We ran r²SCAN+rVV10+SOC on Cu₂ZrTe₃ in C2/m (at 8 GPa) and found that its density of states N(E) averaged over approximately E_F ± 0.4 eV is 0.136 states/eV per atom.
When SrZnO₂ in R3̄m is calculated with r²SCAN, the effective mass of electrons is 0.55 m₀.
We ran r²SCAN on Hg₂STe in I4̄2d and found that its atomic volume is 30.5 Å3/atom.
When NaCuC₂ in P4/mmm is calculated with PBEsol+D3, the atomic volume is 16.4 Å3/atom.
We ran GGA-PBEsol on Co₄NiPd₃Si₄ in I4̄2m and found that its atomic volume is 12.6 Å3/atom.
We ran GGA-PBEsol on Rh₃AuZn₂ in P4/mmm and found that its density of states N(E) averaged over approximately E_F ± 0.4 eV is 1.098 states/eV per atom and its maximum zone-centre phonon frequency ω_max of the modelled cell is 258.1 cm-1.
We ran GGA-PBEsol on BeHgZn2S4 in R3m (-0.75% uniaxial strain along [1-100]) and found that its strain-induced change in total energy is 0.262 meV/atom and its stress along the uniaxial loading direction (positive for tension) is -0.578 GPa.
When CsHf₂N₃ in P3̄m1 is calculated with mBEEF, the heat of formation is -1.39 eV atom⁻¹.
We ran r²SCAN on Na₂Li₂PtO₄ in C2/m and found that its theoretical density is 5.258 g/cm^3, its mean NN distance is 2.016 angstrom, its a-axis length is 10.52 angstrom, its unit cell dimension b is 3.161 angstrom, its unit-cell parameter c is 7.735 angstrom and its angle between the a and c axes of the conventional cell is 128.4 deg.
We ran SG4 on K₃SeO₄H in P4̄3m and found that its reciprocal of the direction-averaged inverse hole effective mass is 2.003 m₀, its Hill-averaged shear modulus G_H is 13.39 GPa, its VRH Young's modulus is 33.89 GPa, its elastic stiffness coefficient c11 is 37.90 GPa and its elastic stiffness coefficient c12 is 17.18 GPa.
We ran HSE12s on MoAs2 in P63/mmc (remark: without LO-TO splitting) and found that its highest-frequency Γ mode without LO–TO splitting is 393 cm-1.
When TiPtSi in F4̄3m (+1% biaxial strain in the (001) plane) is calculated with r²SCAN, the theoretical density is 8.824 g/cm^3, the mean NN distance is 2.549 angstrom, the minimum distance from Pt to its nearest neighbors is 2.549 angstrom, the maximum first-shell bond length around platinum is 2.549 angstrom and the ε_⊥ (normal to the (001) plane) is -1.129 %.